First-principles data

## β-Ga2O3/β-Al1.25In0.25Ga0.5O3 interface, (001) orientation, at the in-plane lattice constant of β-AlGaO3
a dielectric-dependent hybrid + spin-orbit coupling results
conduction band offset (second layer relative to the first layer): 0.668 eV
computed energy gap of the first layer: 5.26 eV
computed energy gap of the second layer: 6.07 eV